DFT results

With DD-r2SCAN, we obtain for the H-O pair (H_{i}–O_{i}) in low quartz (SiO2) (M_tot = 1 μ_B at q = 0, M_tot = 0 μ_B at q = -1, metastable state at q = 0) (remark: such values missed their lab check) a vertical emission energy if radiative (electron capture at charge 0) of 2.85 eV, a vertical photoionization energy (electron release from charge -1) of 8.48 eV, a vertical emission energy if radiative (hole capture at charge -1) of 2.10 eV and a vertical photoionization energy (hole release from charge 0) of 7.73 eV.

Calculations on substitutional Pb on the Hf site (PbHf) in monoclinic HfO2 (space group No. 14) (M_tot = 0 μ_B at q = 0, M_tot = 1 μ_B at q = -1) with HSE06 (remark: one charge is never the lowest (negative U); such energies were too low in their lab check) yield a vertical emission energy if radiative (electron capture at charge 0) of 1.17 eV and a vertical photoionization energy (electron release from charge -1) of 3.51 eV.

With HISS, we obtain for substitutional Ge on the N site (GeN) in wurtzite AlN (M_tot = 1 μ_B at q = +4, M_tot = 2 μ_B at q = +3) (remark: one charge is never the lowest (negative U); an unsure charge correction; such values missed their lab check) a vertical emission energy if radiative (electron capture at charge +4) of 3.39 eV, a vertical photoionization energy (electron release from charge +3) of 6.55 eV, a vertical emission energy if radiative (hole capture at charge +3) of 0.07 eV and a vertical photoionization energy (hole release from charge +4) of 3.23 eV.

Calculations on interstitial Rh (Rh_{i}) in alpha-Al2O3 (M_tot = 1 μ_B at q = +2, M_tot = 2 μ_B at q = +1) with r2SCAN (remark: such energies were too low in their lab check) yield a vertical emission energy if radiative (electron capture at charge +2) of 2.40 eV, a vertical photoionization energy (electron release from charge +1) of 5.47 eV, a vertical emission energy if radiative (hole capture at charge +1) of 1.68 eV and a vertical photoionization energy (hole release from charge +2) of 4.75 eV.

Calculations on interstitial H (H_{i}) in diamond-cubic Ge (space group No. 227) (M_tot = 0 μ_B at q = +1, M_tot = 1 μ_B at q = 0) with DD-r2SCAN (remark: one charge is never the lowest (negative U); depends on the cell's size; such values missed their lab check) yield a vertical emission energy if radiative (electron capture at charge +1) of 0.11 eV, a vertical photoionization energy (electron release from charge 0) of 0.14 eV, a vertical emission energy if radiative (hole capture at charge 0) of 0.57 eV and a vertical photoionization energy (hole release from charge +1) of 0.60 eV.

With r2SCAN, we obtain for Co on Zr's site in monoclinic ZrO2 (space group P21/c) (net spin 4 μB at charge +1 and 5 μB at charge 0) (remark: the same atoms are lower as another defect; the spin is unsure; such energies were too low in their lab check) a vertical emission energy if radiative (electron capture at charge +1) of 2.80 eV.

Calculations on interstitial Mo (Mo_{i}) in 4H-SiC (space group No. 186) (M_tot = 1 μ_B at q = +1, M_tot = 0 μ_B at q = 0) with HISS (remark: such values missed their lab check) yield a vertical emission energy if radiative (electron capture at charge +1) of 0.95 eV, a vertical photoionization energy (electron release from charge 0) of 1.75 eV, a vertical emission energy if radiative (hole capture at charge 0) of 1.93 eV and a vertical photoionization energy (hole release from charge +1) of 2.73 eV.

With r2SCAN, we obtain for an In-vacancy complex (InSi–VSi) in diamond cubic Si (M_tot = 0 μ_B at q = +1, M_tot = 1 μ_B at q = 0) (remark: it has rearranged away from the named sites; such energies were too low in their lab check) a vertical emission energy if radiative (electron capture at charge +1) of 0.58 eV, a vertical photoionization energy (electron release from charge 0) of 0.62 eV, a vertical emission energy if radiative (hole capture at charge 0) of 0.15 eV and a vertical photoionization energy (hole release from charge +1) of 0.20 eV.

With HSE06, we obtain for substitutional Ag on the Ga site (AgGa) in wurtzite GaN (M_tot = 3 μ_B at q = +1, M_tot = 2 μ_B at q = 0) (remark: such energies were too low in their lab check) a vertical emission energy if radiative (electron capture at charge +1) of 2.17 eV, a vertical photoionization energy (electron release from charge 0) of 2.90 eV, a vertical emission energy if radiative (hole capture at charge 0) of 0.31 eV and a vertical photoionization energy (hole release from charge +1) of 1.04 eV.

With HISS, we obtain for an oxygen divacancy (VO–VO) in monoclinic Ga2O3 (3-fold Ga-coordinated O site (mean distance 1.91 Å) and 4-fold Ga-coordinated O site (mean distance 2.01 Å), total magnetic moment 1 μB for q = +3 and 0 μB for q = +2, metastable configuration for q = +2) (remark: one charge is never the lowest (negative U); the pair isn't bound at some charges; the host also self-traps holes; such values missed their lab check) a vertical emission energy if radiative (hole capture at charge +2) of 0.94 eV and a vertical photoionization energy (hole release from charge +3) of 3.99 eV.

Calculations on Rh on Si's site in beta-Si3N4 (space group P63/m) (net spin 0 μB at charge -3 and 1 μB at charge -4) with DD-r2SCAN (remark: one charge is never the lowest (negative U); the spin is unsure; an unsure charge correction; such values missed their lab check) yield a vertical emission energy if radiative (electron capture at charge -3) of 0.79 eV, a vertical photoionization energy (electron release from charge -4) of 2.93 eV, a vertical emission energy if radiative (hole capture at charge -4) of 4.02 eV and a vertical photoionization energy (hole release from charge -3) of 6.16 eV.

Calculations on substitutional Ga on the P site (GaP) in zincblende InP (space group No. 216) (M_tot = 2 μ_B at q = 0, M_tot = 1 μ_B at q = -1) with HISS (remark: the spin is unsure; such values missed their lab check) yield a vertical emission energy if radiative (electron capture at charge 0) of 0.46 eV, a vertical photoionization energy (electron release from charge -1) of 1.06 eV, a vertical emission energy if radiative (hole capture at charge -1) of 0.67 eV and a vertical photoionization energy (hole release from charge 0) of 1.27 eV.